[HSE06 hybrid DFT] AlGa2N3 (Imm2, orthorhombic), Ga vacancy (V(Ga)) (remark: further charges may be stable): (3+/0) CTL above the VBM = 0.91 eV, (3+/0) CTL below the CBM = 2.86 eV, (0/-) CTL above the VBM = 1.87 eV, (0/-) CTL below the CBM = 1.89 eV, (-/2-) CTL above the VBM = 2.09 eV, (-/2-) CTL below the CBM = 1.67 eV
[HSE06 hybrid DFT] MgCa4Si2N6 (Fddd, orthorhombic), Li replacing Mg (Li(Mg)) (remark: further charges may be stable): (0/-) CTL above the VBM = 0.43 eV, (0/-) CTL below the CBM = 3.22 eV
[r2SCAN with HSE06 band edges] sulvanite Cu3NbS4 (P-43m), Tm on Cu's site (remark: 4f levels left out): (2+/+) CTL above the VBM = 1.15 eV, (2+/+) CTL below the CBM = 1.48 eV, (+/0) CTL above the VBM = 1.81 eV, (+/0) CTL below the CBM = 0.82 eV, (0/-) CTL above the VBM = 2.41 eV, (0/-) CTL below the CBM = 0.22 eV
[HSE06 hybrid DFT] α-quartz silicon(IV) oxide, Ge–Sn defect pair (Ge(Si)–Sn(Si)) (remark: the host may rearrange around Ge_Si–Sn_Si(-2); a lower state of Ge_Si–Sn_Si(-2) may be missing): (-/2-) CTL above the VBM = 6.46 eV, (-/2-) CTL below the CBM = 1.33 eV
[r2SCAN meta-GGA] HfZrO4 (hafnium zirconate) (Pc, monoclinic), Mg–Ti defect pair (Mg(Hf)–Ti(Hf)), ordered alloy phase (remark: the host may rearrange around Mg_Hf–Ti_Hf(+1)): (+/0) CTL above the VBM = 0.14 eV
[HSE06 hybrid DFT] BaSr4Au2O8 (I4/mmm), O vacancy (remark: further charges may be stable): (2+/+) CTL above the VBM = 0.16 eV, (2+/+) CTL below the CBM = 2.86 eV, (+/0) CTL above the VBM = 1.32 eV, (+/0) CTL below the CBM = 1.69 eV
[HSE06 hybrid DFT] Cd3MgO4 (Pmmm, orthorhombic), H interstitial defect (H(i)): (+/0) CTL above the VBM = 1.29 eV, (+/0) CTL below the CBM = 0.00 eV
[r2SCAN with HSE06 band edges] ScCuBaS3 (Cmcm, orthorhombic), K replacing Ba (K(Ba)): (0/-) CTL above the VBM = 0.03 eV, (0/-) CTL below the CBM = 1.74 eV
[DD-RSH-CAM] Sb2S3 (P-1), F on S's site, site 2i at 0.06 0.09 0.38: (+/0) CTL above the VBM = 1.61 eV, (+/0) CTL below the CBM = 1.12 eV, (0/-) CTL above the VBM = 1.98 eV, (0/-) CTL below the CBM = 0.75 eV
[r2SCAN with HSE06 band edges] SnGeO4 (I41md, tetragonal), Al replacing Sn (Al(Sn)) (remark: further charges may be stable): (0/-) CTL above the VBM = 0.93 eV, (0/-) CTL below the CBM = 2.13 eV
[HSE06 hybrid DFT] AlMg2AgTe4 (I-42m, tetragonal), Sr replacing Ag (Sr(Ag)): (+/-) CTL above the VBM = 2.41 eV, (+/-) CTL below the CBM = 0.27 eV
[r2SCAN with HSE06 band edges] HgMg3S4 (Pmn21, orthorhombic), Mg vacancy (V(Mg)), Wyckoff position 4b at (0.25, 0.67, 0.0) (remark: further charges may be stable): (3+/2+) CTL above the VBM = 0.32 eV, (3+/2+) CTL below the CBM = 2.90 eV, (-/2-) CTL above the VBM = 1.76 eV, (-/2-) CTL below the CBM = 1.46 eV